Within DFT-LDA, the (010) surface of In2AlF6 (space group C2/m) (10.8 Å film) (remark: doubtful) is found to have a work function φ of 6.1 eV.
a Hf₅Zn₃(110) slab (space group No. 123) (11.3 Å film) was studied in WC, where its work function φ equals 3.6 eV.
Within mTASK, a Cu₂Pt₂Y(100) slab (space group No. 139) (7.5 Å film) is found to have a work function φ of 3.3 eV.
Within r2SCAN+SOC, a Mo₂TaTi₂(0001) slab (space group No. 166) (13.9 Å film) is found to have a work function φ of 3.6 eV.
The (010) surface of AgCuAl (space group P21/m) (8.8 Å film) was studied in vdW-DF-C09, where its work function φ equals 4.6 eV.
Within N12, a CoFe₄Ga(101) slab (space group No. 123) (10.8 Å film) is found to have a work function φ of 3.8 eV.
a CsSe₃V(110) slab (space group No. 20) (6.5 Å film) was studied in GGA-PBEsol, where its work function φ equals 3.7 eV.
Within OFR2, a slab model of the (100) surface of Au₂CaSi₂ (about 11 Å thick, with Ag for the outermost Au) is found to have a work function φ of 4.2 eV.
An ultrathin sheet of HfSeTe (space group No. 164) (5 layers) was studied in DFT-LDA (remark: doubtful), where its work function φ equals 5.0 eV.
The (110) surface of Ti2MoPd (space group Fm-3m) (11.0 Å film) was studied in DFT-LDA, where its work function φ equals 4.7 eV.
A slab model of the (001) surface of InPt₃Rh (about 8 Å thick ({110} on the underlying tetragonal axes), with Al for the outermost In) was studied in GGA-PBEsol, where its work function φ equals 5.3 eV.
The (101) surface of Ti3Bi (space group I4/mcm) (11.8 Å film) was studied in HSE06 hybrid DFT, where its work function φ equals 4.0 eV.
Within r2SCAN+SOC, a NbO-type tungsten mononitride(110) slab (6.7 Å film) is found to have a work function φ of 3.7 eV. In the lab, WN (phase not stated) shows a work function of 5 eV.
a C₃Hf₄(11-20) slab (space group No. 166) (8.2 Å film) was studied in GGA-PBEsol, where its work function φ equals 3.4 eV.
Within r2SCAN+SOC, the (100) surface of NbPt3 (space group Pmmn) (4.6 Å film) is found to have a work function φ of 5.3 eV.
a CuNi₅(110) slab (space group No. 123) (3.5 Å film) was studied in HSE12s (remark: doubtful), where its work function φ equals 4.3 eV.